We ran r2SCAN on r2SCAN+rVV10 geometries on a surface O atom (bonded to Si, and to Al of the adsorbate; 0.3 Å below the adsorbate-free surface's top heavy atom) beside the adsorbed product of the step O-AlMe(OiPr)* + H → O-Al(OiPr)* + CH4 (earlier: AlMe2(OiPr) monomer binds at O-H and loses Me as CH4) on SiO2(101) (α-cristobalite, single SiOH: 4.9 nm⁻²) (adsorbate coverage of 0.61 per nm²) (remark: the product may have lower forms) and found that its Bader charge on O in the ground state is -1.64 e and its atoms-in-molecules (AIM) charge on O with the core vacancy present and its charge counted is -0.91 e.
When a surface O atom (bonded to 5 Al; 2.2 Å below the adsorbate-free surface's top heavy atom; one of 2 alike) beside reacted InMe3 (split into CH3In (on O) and 2 × CH3 (on Al)) on Al2O3(0001) (α phase, clean surface) (adsorbate coverage of 0.73 per nm²) is calculated with r2SCAN on r2SCAN+rVV10 geometries (remark: other products may be lower), the Bader charge on O in the ground state is -1.70 e, the atoms-in-molecules (AIM) charge on O with the core vacancy present and its charge counted is -0.99 e and the difference between the highest and lowest initial-state O 1s shifts of like atoms is 0.06 eV.
When an indium substitutional on tin in romarchite (SnO) (charge state -1) is calculated with r²SCAN, the O Bader charge averaged over 4 atoms located 2.4 Å from the center of the defect is -1.31 e, the Sn Bader charge averaged over 8 atoms located 3.6 Å from the center of the defect is 1.30 e and the Sn Bader charge averaged over 3 atoms located 3.8 Å from the center of the defect is 1.31 e.
When a gold substitutional on gallium in Ga1 In1 O4 Zn1 (space group P2/m, monoclinic) (Ga and Zn ordered in rows, charge 0, atom: O with 1 Ga at 2.03 Å, 2 Zn at 2.03 to 2.04 Å and 1 Au at 2.04 Å, 2.0 Å from the defect) is calculated with r²SCAN, the ground-state Bader charge of O is -1.12 e and the defect-induced change in the Bader charge on oxygen is 0.18 e.